Calculated properties

Crystal  System  Method  Remark  Result
gaseous NbPhF4  name: tetrafluoro(phenyl)niobium  G0W0@ωB97X-D3(BJ)//ωB97X-D3(BJ)  not checked against measurements  E_B of occupied level 1 (numbered from the HOMO, degenerate levels grouped) 9.8 eV; E_B of occupied level 2 (numbered from the HOMO, degenerate levels grouped) 11.2 eV; E_B of occupied level 3 (numbered from the HOMO, degenerate levels grouped) 12.7 eV; E_B of occupied level 4 (numbered from the HOMO, degenerate levels grouped) 13.1 eV; E_B of occupied level 5 (numbered from the HOMO, degenerate levels grouped) 13.9 eV; E_B of occupied level 6 (numbered from the HOMO, degenerate levels grouped) 14.4 eV
clean Ir(111)  ordered monolayer of the alkyne C20H38 (R-C≡CH → RCC* + ½ H2, R = octadecyl)  r2SCAN+rVV10 on rev-vdW-DF2 geometries  not checked against measurements; a thicker slab probably binds a little more strongly; a small difference, which magnifies errors  differential reaction energy per molecule from 3.93 to 4.49 molecules/nm² (negative = favorable) -2.1 eV; differential reaction energy per molecule from 4.49 to 5.24 molecules/nm² (negative = favorable) -1.1 eV
a-GaZnO (Ga:Zn = 1:2)  O atom (neighbours Ga at 1.83 Å (which has 3 O), Ga at 1.91 Å (5 O), Zn at 1.98 Å (4 O); 2.83 Å from the defect) at an O vacancy (charge +1; the missing O was bonded to 3 Ga and 1 Zn; nearest metals Ga at 1.7 Å, Ga at 1.9 Å, Ga at 2.3 Å, Zn at 2.4 Å and Ga at 3.1 Å)  LAK on r2SCAN geometries  a learned potential made the glass; this form is never the stable one in HSE06  s contribution to the local spin moment in the PAW sphere 0.005 electrons; p component of the local spin magnetization in the PAW sphere 0.051 electrons
P42/nmc-phase ZrO2 whose cation sites are 6.25% Sc and whose anion sites are 3.12% Cl  relaxed lattice parameters and positions (zero stress), one Zr30Sc2O62Cl2 SQS, no configurational averaging  r2SCAN+rVV10  the tetragonal cell is distorted, and is tetragonal only on average  mean net Bader charge of Sc 2.08 e; mean net Bader charge of Zr 2.69 e; mean net Bader charge of O -1.34 e; mean net Bader charge of Cl -0.69 e
hydroxylated cubic bixbyite In2O3(111) with 3.4 bridging OH groups per nm²  reaction OH* + EtSH → SEt* + H2O (surface group's replacement), slab model with a 1.78 nm² lateral cell  ωB97M-V//r2SCAN+rVV10  not checked against measurements; a barrierless path may exist; a higher saddle may lie on the way; the saddle covers only a later part of the step; the saddle covers only part of the step  reverse barrier from the adsorbed products 0.45 eV
α-Al2O3  Si(Al)–O(i) complex, charge -3, C1 symmetry, atom: the defect's Si, with 4 O as neighbours  r²SCAN  may depend on the cell's size and k-points  highest local vibrational mode (LVM) frequency with only this atom allowed to move 568 1/cm; middle principal Einstein frequency of the atom with the rest of the lattice held fixed 517 1/cm; Einstein wavenumber along the softest principal axis (all other atoms fixed) 475 1/cm
heavily tellurium-doped 4H-SiC (P6_3mc) with 0.781% carbon-site substitution (3.8×10²⁰ cm⁻³)  periodic dopant array (neutral), hexagonal site, first shell 4 Si, lattice not relaxed for doping (undoped r2SCAN), Cs point group at the site, without SOC  LAK on r2SCAN geometries  not checked against measurements; another form is close in energy, and other methods may prefer it  calculated mean energy of the second-lowest impurity band in the gap relative to the VBM 2.26 eV; calculated minimum energy of the second-lowest defect band within the gap, measured from the valence-band edge 2.03 eV; calculated top of the second-lowest impurity band in the gap above the valence band edge 2.38 eV; filling of the second-lowest impurity band in the gap 100 %; fraction of the second-lowest impurity band in the gap localized on Te 6 %; share on Te's neighbours of the second-lowest impurity band in the gap 25 %
clean Ru(0001)  band of the Pt-C stretch of CH3 bonded to Pt (mixed with the skeletal bend at C bonded to three C and Pt; skeletal bend at CH bonded to two C, Pt and Ru; one mode per cell) at the reacting site after the step Pt(MeCp)Me3 → C9H15Pt* + H* (Pt(MeCp)Me3 dissociates at a C-H bond of the ring's methyl), computational cell 1.0 nm² in area  rev-vdW-DF2  not checked against measurements; the product may have lower forms  surface-normal component of the infrared intensity per cell 10 km/mol
amorphous Ga-Zn oxide (Ga:Zn = 1:1)  O atom (bonded to 2 Ga and 1 Zn; 3.58 Å from the defect) at an O vacancy (charge 0; the missing O was bonded to 1 Ga and 3 Zn; nearest metals Zn at 1.6 Å, Zn at 1.6 Å, Zn at 1.9 Å, Ga at 2.2 Å and Ga at 3.2 Å)  HSE06 on r2SCAN geometries  such values missed their lab check; a learned potential made the glass  ¹⁷O quadrupole coupling constant (C_Q) 4.44 MHz
lone W atom adsorbed on Al(111) with both in-plane lattice constants expanded by 3%  -  RPBE  not checked against measurements; functionals disagree on its spin  adatom migration barrier for hopping in the most favourable direction 0.683 eV; adatom–substrate atom exchange barrier 0.230 eV
clean (110)-oriented InAs surface  C atom (in C6H18HfN3; bonded to 3 H and N; one of 6 alike) of the adsorbed product of the step Hf(NMe2)4 → Hf(NMe2)3* + NMe2*, coverage 0.64 × 10¹⁴ cm⁻²  r2SCAN ΔSCF on r2SCAN+rVV10 geometries  not checked against measurements; the product may have lower forms  C 1s core-level shift (CLS) vs. C bonded to 3 H and N in gas-phase TDMAH, averaged over 8 such atoms -0.53 eV; initial-state part of the C 1s shift relative to C bonded to 3 H and N in gaseous Hf(NMe2)4, a mean over 8 such atoms 0.79 eV; screening (final-state) component of the C 1s XPS shift relative to the 8-atom average for C bonded to 3 H and N in free Hf[N(CH3)2]4 molecules -1.32 eV
the gas-phase protolysis SiF2(CH3)(N(CH3)2) + HF → SiF3N(CH3)2 + CH4  -  transition-state theory with Eckart tunneling on r2SCAN-D4//ωB97X-D3(BJ)  the same calculation in ωB97M-V missed its lab check on rates  log10 rate constant (cm3 molecule-1 s-1, 100 °C, high-P limit) -29.5; log10 rate constant (cm3 molecule-1 s-1, 200 °C, high-P limit) -26.3; log10 rate constant (cm3 molecule-1 s-1, 300 °C, high-P limit) -24.1; log10 rate constant (cm3 molecule-1 s-1, 400 °C, high-P limit) -22.6